First-principles data

[LAK on r²SCAN geometries] amorphous In-Ga-Zn oxide (In:Ga:Zn = 1:2:1), In atom (bonded to 4 O; to 6 O without the defect; 3.82 Å from the defect) at an O vacancy holding one H (charge -1; as H on metal; the missing O was bonded to 1 In and 2 Ga; nearest metals Ga at 1.9 Å, Ga at 1.9 Å, Zn at 3.0 Å, Ga at 3.1 Å and Ga at 3.2 Å) (remark: such values missed their lab check, which had only other elements; a learned potential made the glass; it may ionize in a larger cell; metals trap two of the electrons, and in HSE06 such forms are almost never as stable as charge +1; includes a lasting rearrangement of the glass): C_Q(¹¹⁵In) = 226 MHz
[r²SCAN] amorphous In-Ga-Zn oxide (In:Ga:Zn = 10:1:1), In atom (bonded to 5 O at 2.09 to 2.35 Å), defect-free, quenched sample 5 (remark: such values missed their lab check, which had only other elements; a learned potential made the glass): C_Q(¹¹⁵In) = -249 MHz, η_Q = 0.11
[r²SCAN] amorphous In-Ga oxide (In:Ga = 2:1), In atom (bonded to 5 O; 3.72 Å from the defect) at an O vacancy (charge +2; the missing O was bonded to 1 In and 2 Ga; nearest metals Ga at 2.1 Å, Ga at 2.2 Å, In at 2.3 Å, Ga at 3.2 Å and In at 3.5 Å) (remark: such values missed their lab check, which had only other elements; a learned potential made the glass): C_Q(¹¹⁵In) = -218 MHz, η_Q = 0.57
[LAK on r²SCAN geometries] a-InGaZnO (In:Ga:Zn = 2:3:1), In atom (bonded to 5 O; to 6 O without the defect; 3.95 Å from the defect) at an O vacancy holding two H (charge +2; as one H on metal and a hydroxyl; the missing O was bonded to 1 In and 2 Ga; nearest metals Ga at 1.8 Å, In at 2.2 Å, Ga at 2.5 Å, Ga at 3.4 Å and Ga at 3.8 Å) (remark: such values missed their lab check, which had only other elements; a learned potential made the glass): C_Q(¹¹⁵In) = -120 MHz
[HSE06 on r²SCAN geometries] a-InGaZnO (In:Ga:Zn = 3:1:1), In atom (bonded to 5 O and 1 H; to 5 O without the defect; 2.20 Å from the defect) at interstitial H (charge -1; as H on metal; nearest metals In at 1.9 Å, In at 2.2 Å, Ga at 2.8 Å, Zn at 2.9 Å and In at 2.9 Å) (remark: such values missed their lab check, which had only other elements; a learned potential made the glass; usually not the lowest form at this charge): C_Q(¹¹⁵In) = -269 MHz
[r²SCAN] In-Zn-O in the amorphous phase (In:Zn at. ratio 2:1), In atom (bonded to 5 O; 2.73 Å from the defect) at an O vacancy (charge +2; the missing O was bonded to 3 In and 1 Zn; nearest metals In at 2.3 Å, Zn at 2.4 Å, In at 2.7 Å, In at 2.8 Å and In at 3.0 Å) (remark: such values missed their lab check, which had only other elements; a learned potential made the glass; includes a lasting rearrangement of the glass): C_Q(¹¹⁵In) = -306 MHz, η_Q = 0.07
[r²SCAN] In-Zn-O in the amorphous phase (In:Zn at. ratio 1:3), In atom (bonded to 5 O at 2.09 to 2.22 Å), pristine structure from quench run 7 (remark: such values missed their lab check, which had only other elements; a learned potential made the glass): C_Q(¹¹⁵In) = 149 MHz, η_Q = 0.38
[r²SCAN] reduced-density amorphous InGaZnO4 (ρ = 4.75 g cm⁻³), In atom (bonded to 5 O; 3.60 Å from the defect) at an O vacancy with one H 4.1 Å away (charge +1; as H on metal; the missing O was bonded to 2 Ga and 1 Zn; the metals nearest to the vacant site are Zn at 2.0 Å, Ga at 2.5 Å, Ga at 3.3 Å, In at 3.6 Å and In at 3.7 Å) (remark: such values missed their lab check, which had only other elements; a learned potential made the glass; includes a lasting rearrangement of the glass): C_Q(¹¹⁵In) = 88 MHz, η_Q = 0.61
[LAK on r²SCAN geometries] a-InGaZnO (In:Ga:Zn = 5:1:3), In atom (bonded to 5 O and 1 H; to 6 O without the defect; 2.03 Å from the defect) at an O vacancy holding one H (charge -1; as H on metal; the missing O was bonded to 4 In; nearest metals In at 1.8 Å, In at 1.9 Å, In at 2.1 Å, In at 2.8 Å and Ga at 3.7 Å) (remark: such values missed their lab check, which had only other elements; a learned potential made the glass; it may ionize in a larger cell; metals trap two of the electrons, and in HSE06 such forms are almost never as stable as charge +1): C_Q(¹¹⁵In) = -156 MHz
[LAK on r²SCAN geometries] a-InGaZnO (In:Ga:Zn = 2:1:3), In atom (bonded to 6 O; 3.91 Å from the defect) at an O vacancy holding one H (charge +1; as H on metal; the missing O was bonded to 2 In, 1 Ga and 1 Zn; nearest metals Ga at 1.7 Å, In at 2.2 Å, In at 2.5 Å, Zn at 2.5 Å and Ga at 3.2 Å) (remark: such values missed their lab check, which had only other elements; a learned potential made the glass; the sign means little, as η is near 1): C_Q(¹¹⁵In) = -154 MHz
[LAK on r²SCAN geometries] a-InGaZnO (In:Ga:Zn = 5:1:6), In atom (bonded to 5 O; 3.58 Å from the defect) at two interstitial H from a split H2 (charge 0; as one H on metal and a hydroxyl; the metals nearest to either H are Zn at 1.7 Å, Zn at 1.8 Å, In at 2.7 Å, Zn at 2.7 Å and Zn at 2.7 Å) (remark: such values missed their lab check, which had only other elements; a learned potential made the glass): C_Q(¹¹⁵In) = -126 MHz
[HSE06 on r²SCAN geometries] amorphous-phase In2O3, In atom (bonded to 5 O at 2.07 to 2.24 Å), pristine structure from quench run 5 (remark: such values missed their lab check, which had only other elements; a learned potential made the glass): C_Q(¹¹⁵In) = -235 MHz
[r²SCAN] amorphous In-Ga oxide (In:Ga = 1:2), In atom (bonded to 5 O; 3.40 Å from the defect) at interstitial H (charge -1; as a hydroxyl; nearest metals Ga at 2.5 Å, Ga at 2.6 Å, In at 2.9 Å, In at 3.1 Å and Ga at 3.3 Å) (remark: such values missed their lab check, which had only other elements; a learned potential made the glass; it may ionize in a larger cell; metals trap two of the electrons, and in HSE06 such forms are almost never as stable as charge +1): C_Q(¹¹⁵In) = -212 MHz, η_Q = 0.84
[HSE06 on r²SCAN geometries] In-Zn-O in the amorphous phase (In:Zn at. ratio 1:1), In atom (bonded to 4 O; to 5 O without the defect; 2.94 Å from the defect) at interstitial H (charge -1; as H on metal; nearest metals In at 1.8 Å, In at 2.7 Å, Zn at 2.9 Å, In at 2.9 Å and Zn at 3.5 Å) (remark: such values missed their lab check, which had only other elements; a learned potential made the glass; the structure isn't a minimum in HSE06; usually not the lowest form at this charge): C_Q(¹¹⁵In) = -205 MHz
[LAK on r²SCAN geometries] In-Zn-O in the amorphous phase (In:Zn at. ratio 5:1), In atom (with a share of the trapped electrons; neighbours O at 2.16, 2.20, 2.21 and 2.22 Å; nearest metal In at 2.88 Å; 1.73 Å from the defect) at an O vacancy (charge 0; the missing O was bonded to 3 In; nearest metals In at 1.6 Å, In at 1.7 Å, In at 2.0 Å and In at 3.8 Å) (remark: such values missed their lab check, which had only other elements; a learned potential made the glass): C_Q(¹¹⁵In) = 173 MHz, η_Q = 0.50
[HSE06 on r²SCAN geometries] In-Ga-O in the amorphous phase (In:Ga at. ratio 3:1), In atom (bonded to 5 O; 2.77 Å from the defect) at interstitial H (charge -1; as a hydroxyl; nearest metals In at 2.5 Å, In at 2.6 Å, In at 2.8 Å, In at 3.0 Å and In at 3.3 Å) (remark: such values missed their lab check, which had only other elements; a learned potential made the glass; it may ionize in a larger cell; metals trap two of the electrons, and in HSE06 such forms are almost never as stable as charge +1): C_Q(¹¹⁵In) = -265 MHz
[HSE06 on r²SCAN geometries] In-Ga-O in the amorphous phase (In:Ga at. ratio 1:1), In atom (with a share of the trapped electrons; neighbours O at 2.03, 2.11 and 2.27 Å; nearest metal In at 2.73 Å; 4.74 Å from the defect) at interstitial H (charge -1; as a hydroxyl; nearest metals Ga at 2.4 Å, Ga at 2.6 Å, Ga at 2.6 Å, In at 2.7 Å and In at 3.4 Å) (remark: such values missed their lab check, which had only other elements; a learned potential made the glass; metals trap two of the electrons, and in HSE06 such forms are almost never as stable as charge +1): C_Q(¹¹⁵In) = 344 MHz, η_Q = 0.62
[HSE06 on r²SCAN geometries] a-InGaZnO (In:Ga:Zn = 4:1:1), In atom (bonded to 6 O; 3.61 Å from the defect) at interstitial H (charge -1; as H on metal; nearest metals Ga at 1.6 Å, In at 2.8 Å, In at 3.1 Å, In at 3.3 Å and Ga at 3.3 Å) (remark: such values missed their lab check, which had only other elements; a learned potential made the glass; usually not the lowest form at this charge): C_Q(¹¹⁵In) = 152 MHz
[LAK on r²SCAN geometries] In-Zn-O in the amorphous phase (In:Zn at. ratio 1:2), In atom (bonded to 6 O; 2.87 Å from the defect) at interstitial H (charge +1; as a hydroxyl; nearest metals Zn at 2.3 Å, In at 2.5 Å, In at 2.6 Å, In at 2.8 Å and In at 2.9 Å) (remark: such values missed their lab check, which had only other elements; a learned potential made the glass): C_Q(¹¹⁵In) = 212 MHz
[HSE06 on r²SCAN geometries] a-InGaZnO (In:Ga:Zn = 2:1:1), In atom (bonded to 6 O at 2.05 to 2.60 Å), pristine structure from quench run 8 (remark: such values missed their lab check, which had only other elements; a learned potential made the glass): C_Q(¹¹⁵In) = -215 MHz
[HSE06 on r²SCAN geometries] a-InGaZnO (In:Ga:Zn = 1:3:6), In atom (neighbours O at 2.10, 2.13, 2.17 and 2.20 Å; H at 1.87 Å; nearest metal Ga at 3.24 Å; 1.86 Å from the defect) at an O vacancy holding one H (charge +1; as H on metal; the missing O was bonded to 3 In and 1 Zn; nearest metals In at 2.2 Å, In at 2.5 Å, Zn at 2.5 Å, In at 2.5 Å and In at 3.0 Å) (remark: such values missed their lab check, which had only other elements; a learned potential made the glass): C_Q(¹¹⁵In) = 183 MHz, η_Q = 0.82
[LAK on r²SCAN geometries] In-Zn-O in the amorphous phase (In:Zn at. ratio 1:5), In atom (bonded to 6 O; 3.76 Å from the defect) at an O vacancy holding one H (charge +1; as H on metal; the missing O was bonded to 1 In and 3 Zn; nearest metals Zn at 2.1 Å, Zn at 2.2 Å, Zn at 2.4 Å, In at 2.4 Å and Zn at 3.1 Å) (remark: such values missed their lab check, which had only other elements; a learned potential made the glass): C_Q(¹¹⁵In) = -235 MHz
[HSE06 on r²SCAN geometries] a-InGaZnO (In:Ga:Zn = 3:1:2), In atom (bonded to 6 O; 3.92 Å from the defect) (the lower in coupling of 2 such) at interstitial H (charge -1; as H on metal; nearest metals Zn at 1.7 Å, In at 1.9 Å, In at 2.2 Å, In at 2.8 Å and In at 3.2 Å) (remark: such values missed their lab check, which had only other elements; a learned potential made the glass; usually not the lowest form at this charge): C_Q(¹¹⁵In) = -311 MHz
[r²SCAN] a-InGaZnO (In:Ga:Zn = 3:2:1), In atom (bonded to 6 O at 2.06 to 2.41 Å) (the lower in coupling of 2 such), pristine structure from quench run 4 (remark: such values missed their lab check, which had only other elements; a learned potential made the glass): C_Q(¹¹⁵In) = -299 MHz, η_Q = 0.57